| compound | space group | theory | shear modulus G [GPa] | elastic modulus [GPa] |
|---|---|---|---|---|
| KHf2N3 (potassium hafnium nitride) | P-3m1 | r2SCAN meta-GGA | 88 | 220 |
| Hf6BiTe (hafnium bismuth telluride) | P4/mmm | r2SCAN meta-GGA | 43 | 114 |
| tetragonal bismuthyl iodide | P4/nmm | r2SCAN+D4 | 20 | 50 |
| Al5 Ge1 P4 | R3m | DFT (PBEsol) | 32 | 85 |